{"formula": "PdNiGe2", "sg": "P21/m", "case": "(010) surface, 5.3 Å film", "xc": "GGA-PBEsol", "electronic density of states near the Fermi level (within about 0.2 eV) [states/eV per atom]": 0.441}
{"formula": "Th2Pd2In", "sg": "P4/mbm", "xc": "r²SCAN", "electronic density of states near the Fermi level (within about 0.2 eV) [states/eV per atom]": 0.692}
{"formula": "ThCd2(11-20) surface", "sg": "P6/mmm", "case": "film 12.5 angstroms in thickness", "xc": "GGA-PBEsol", "remark": "doubtful", "electronic density of states near the Fermi level (within about 0.2 eV) [states/eV per atom]": 0.832}
{"formula": "LaAlSi2", "sg": "P-3m1", "xc": "rev-vdW-DF2", "electronic density of states near the Fermi level (within about 0.2 eV) [states/eV per atom]": 0.291}
{"formula": "Nb8Sn", "sg": "I4/mmm", "case": "(100) surface, 9.8 Å film", "xc": "HSE12", "electronic density of states near the Fermi level (within about 0.2 eV) [states/eV per atom]": 0.725}
{"formula": "Pd2AgSb", "sg": "Fm-3m", "case": "(110) surface, 9.1 Å film", "xc": "DFT-LDA", "remark": "doubtful", "electronic density of states near the Fermi level (within about 0.2 eV) [states/eV per atom]": 0.492}
{"formula": "NbMoN", "sg": "P3m1", "xc": "GGA-PBEsol", "electronic density of states near the Fermi level (within about 0.2 eV) [states/eV per atom]": 0.624, "⟨v_F⟩ [10⁵ m/s]": 5.488, "VRH shear modulus G [GPa]": 97.68, "Young's modulus (Voigt–Reuss–Hill average) [GPa]": 259.8, "C11 [GPa]": 378.6, "C12 [GPa]": 117.9}
{"formula": "NbWS4", "sg": "Cm", "xc": "r²SCAN+rVV10", "electronic density of states near the Fermi level (within about 0.2 eV) [states/eV per atom]": 0.410}
{"formula": "V3Ru(110) surface", "sg": "Fm-3m", "case": "film 6.3 angstroms in thickness", "xc": "HISS", "electronic density of states near the Fermi level (within about 0.2 eV) [states/eV per atom]": 0.532}
{"formula": "ScIrGa", "sg": "P-62m", "xc": "r²SCAN+SOC", "electronic density of states near the Fermi level (within about 0.2 eV) [states/eV per atom]": 0.611}
{"formula": "TaWMo2", "sg": "Immm", "case": "(010) surface, 6.7 Å film", "xc": "r²SCAN", "electronic density of states near the Fermi level (within about 0.2 eV) [states/eV per atom]": 0.994}
{"formula": "Ta4Rh", "case": "(110) film, thickness ≈ 10 Å, indexed as {310} in the underlying cubic cell, Nb substituted for the outermost Ta", "xc": "GGA-PBEsol", "electronic density of states near the Fermi level (within about 0.2 eV) [states/eV per atom]": 1.330}
{"formula": "Y2Pt2Bi", "sg": "P4/mbm", "case": "(100) surface, 15.8 Å film", "xc": "HSE", "remark": "doubtful", "electronic density of states near the Fermi level (within about 0.2 eV) [states/eV per atom]": 0.346}
{"formula": "BaIr", "sg": "R-3m", "xc": "DFT-LDA", "electronic density of states near the Fermi level (within about 0.2 eV) [states/eV per atom]": 1.294, "⟨v_F⟩ [10⁵ m/s]": 2.679, "maximum spin magnetic moment on a single atom [Bohr magnetons]": 0.000}
{"formula": "Hf2WTiO8(100) surface", "sg": "Imm2", "case": "film 10.0 angstroms in thickness", "xc": "DFT-LDA", "electronic density of states near the Fermi level (within about 0.2 eV) [states/eV per atom]": 0.575, "spin polarization P close to the Fermi level [%]": 4.60, "maximum spin magnetic moment on a single atom [Bohr magnetons]": 0.638}
{"formula": "La4GaSb(100) surface", "sg": "C2/c", "case": "film 4.1 angstroms in thickness", "xc": "BLYP", "electronic density of states near the Fermi level (within about 0.2 eV) [states/eV per atom]": 1.796}